DFT results

1. CdRbSbI₆ in P312: r2SCAN+rVV10 electrons per atom (filled shells, Sb 5p) 2.4, electrons per atom (filled shells, I 5p) 5.4, band centre from the valence band top (filled shells, I 5p) -1.40 eV
2. CrMg₆S₈ in Fm-3m: DFT-r2SCAN (remark: metallic, and in good metals electrons carry most of the heat) bulk over shear modulus 2.80, longitudinal sound speed 6.18 km/s, transverse sound speed 3.04 km/s, mean sound speed 3.41 km/s, Debye temperature 385 K, minimum lattice thermal conductivity 0.98 W/(m K)
3. CuSc₂Y in Cmcm: DFT-r2SCAN states at the Fermi level 0.70 per eV per atom
4. Ce₂SbON in I-4m2: DFT-r2SCAN nearest neighbours (Ce–N) 2.30 Å, nearest neighbours (Ce–O) 2.30 Å, nearest neighbours (Ce–Sb) 3.47 Å
5. RhPdAuSn in Pmmm: DFT-r2SCAN mean Bader charge (Rh) -0.28 e, mean Bader charge (Pd) -0.23 e, mean Bader charge (Au) -0.40 e, mean Bader charge (Sn) 0.91 e
6. GaNaCl₃ in P2₁/c: r2SCAN+rVV10 electron mass (along a) 1.9 m_e, electron mass (along b) 2.6 m_e, electron mass (normal to the ab plane) 15 m_e
7. Ni₂LaSbAs in P4/nmm: DFT-r2SCAN states at the Fermi level per eV per atom of its element (La 5d) 0.29, states at the Fermi level per eV per atom of its element (La 4f) 0.075, states at the Fermi level per eV per atom of its element (Ni 3d) 0.44, states at the Fermi level per eV per atom of its element (Sb 5s) 0.016, states at the Fermi level per eV per atom of its element (Sb 5p) 0.28, states at the Fermi level per eV per atom of its element (As 4s) 0.025
8. Ru₃SrBa₄O₁₂ in P6₃mc: DFT-HSE06 theoretical least direct gap 1.83 eV
9. La3Ag2Au in P4/mmm: DFT-r2SCAN volume 27.5 Å³ per atom
10. Cs2PaBr2Cl4 in C2/m: r2SCAN+rVV10 distance to the next valence band of its spin 2.72 eV, distance to the valence top of the other spin 2.75 eV
11. Zn₄Au₂Ag in P2₁/m: DFT-r2SCAN unscreened plasma energy of free electrons 5.98 eV, least unscreened plasma energy over polarisations 5.37 eV, lowest plasmon 10.28 eV, plasmonic quality −ε1/ε2 at 633 nm 0.74, sunlight absorbed by an opaque piece 23 %, daylight through a 10 nm film 15 %
12. Pb₂HIO₆ in P1: r2SCAN shifted to the HSE06 gap refractive index at 589 nm (at 50° from a) 2.09, refractive index at 589 nm (at 27° from b) 2.13, refractive index at 589 nm (at 40° from c) 2.14
13. Ba2In5Ga3 in P-4m2: DFT-r2SCAN bulk modulus 44 GPa
14. Sn₃InTe₄ in P4/mmm: r2SCAN+rVV10 (remark: metallic, and in good metals electrons carry most of the heat) bulk over shear modulus 1.89, longitudinal sound speed 3.49 km/s, transverse sound speed 1.94 km/s, mean sound speed 2.16 km/s, Debye temperature 205 K, minimum lattice thermal conductivity 0.41 W/(m K)
15. PdNb₂Hf₂ in I4/mmm: DFT-r2SCAN mean Bader basin volume (Hf) 16.1 Å³, mean Bader basin volume (Nb) 19.3 Å³, mean Bader basin volume (Pd) 22.6 Å³
16. V2Co9Al in P4/mmm: DFT-r2SCAN elastic constant (C11) 244 GPa, elastic constant (C12) 171 GPa, elastic constant (C13) 182 GPa, elastic constant (C33) 221 GPa, elastic constant (C44) 165 GPa, elastic constant (C66) 156 GPa
17. SnRhCa in P4/nmm: DFT-r2SCAN reflectance (450 nm) 45 %, reflectance (550 nm) 47 %, reflectance (633 nm) 51 %, reflectance (650 nm) 52 %
18. CeThIr2P2 in P-3m1: DFT-r2SCAN states at the Fermi level 0.62 per eV per atom
19. TiPuRa₂O₆ in Fm-3m: DFT-r2SCAN sizes of spin moments (with spin-orbit coupling, Pu) 3.35 μB
20. Rh5Te8 in P-3m1: DFT-r2SCAN volume 23.6 Å³ per atom
21. Nb3Fe8Ir in P3m1: DFT-r2SCAN mean Bader charge (Nb) 1.03 e, mean Bader charge (Fe) -0.24 e, mean Bader charge (Ir) -1.21 e
22. GaRh₅Mg₂Si₂ in P4/mbm: DFT-r2SCAN width of hyperbolic range 0.00 eV, mean interband ε2 from 800 to 2500 nm 34
23. GaPd₇As₂ in I4/mmm: DFT-r2SCAN reflectance (450 nm) 54 %, reflectance (550 nm) 61 %, reflectance (633 nm) 64 %, reflectance (650 nm) 64 %
24. RbSbAs₂O₈ in P-3: r2SCAN shifted to the HSE06 gap onset of direct absorption at 1 per μm 4.93 eV, theoretical onset above band gap 0.51 eV, onset of direct absorption at 10 per μm 5.57 eV, direct absorption at 589 nm 0.00 per μm, efficiency of an ideal solar cell 0.5 μm thick by direct absorption 0.0 %
25. Sn2TeBr2 in R-3m: r2SCAN+rVV10 band centre from the valence band top (filled shells, Te 5p) -2.43 eV, electrons per atom (filled shells, Br 4p) 5.3, band centre from the valence band top (filled shells, Br 4p) -3.06 eV
26. GaPt₂Te₃ in P-3m1: r2SCAN+rVV10 nearest neighbours (Pt–Ga) 2.64 Å, nearest neighbours (Pt–Te) 2.64 Å
27. Ir₂CaBa₃O₉ in C2/c: DFT-r2SCAN states at the Fermi level per eV per atom of its element (Ba 5d) 0.041, states at the Fermi level per eV per atom of its element (Ca 3d) 0.028, states at the Fermi level per eV per atom of its element (Ir 5d) 0.81, states at the Fermi level per eV per atom of its element (O 2p) 0.16
28. Ca2Pt9Al16 in Immm: DFT-r2SCAN resistivity times mean free path along worst axis 42.3 ×10⁻¹⁶ Ω m²
29. dicopper tin trisulfide in Fdd2: DFT-HSE06 theoretical band gap 0.53 eV
30. Sn₃Nb in Imm2: DFT-r2SCAN absorption of a small sphere in water (400 to 700 nm) 7.5 μm²/μm³, absorption of a small sphere in water (700 to 1350 nm) 4.4 μm²/μm³
31. ordered Ba₀.₅Sr₀.₅NpO₃ in Cmmm: DFT-r2SCAN hole mass (along c) 1.5 m_e, hole mass (along b) 1.9 m_e
32. Sc2IBr3 in C2/m: r2SCAN+rVV10 shifted to the HSE06 gap refractive index at 589 nm (along b) 2.07, refractive index at 589 nm (nearly perpendicular to the bc plane) 2.13, refractive index at 589 nm (at 5° from c) 2.82